DFT results

With r2SCAN+U, we obtain for Be3Mn4Ge3O12Se (space group P-43n) a principal component of the electric field gradient at the oxygen site of 8.29 ×10²¹ V/m², a (Vxx − Vyy)/Vzz at the O site of 0.69, an absolute value of eQV_zz/h at the oxygen nucleus of 5.13 MHz, an O NQR frequency ν_NQR (highest line) of 1.43 MHz, a principal component of the electric field gradient at the selenium site of 0.138 ×10²¹ V/m² and a (Vxx − Vyy)/Vzz at the Se site of 0.02.

With r2SCAN+rVV10, we obtain for PbGa2ZrCl8 (space group P2/m) a principal component of the electric field gradient at the zirconium site of -8.31 ×10²¹ V/m², a (Vxx − Vyy)/Vzz at the Zr site of 0.13, an absolute value of eQV_zz/h at the zirconium nucleus of 35.3 MHz and a Zr NQR frequency ν_NQR (highest line) of 10.6 MHz.